First-principles data

beta-CoGa
functional: MS2
remark: doubtful: it includes the strain energy of another functional's geometry
enthalpy of formation: -0.30 eV per atom
experimental value: formation enthalpy = -71 kJ/mol (B2)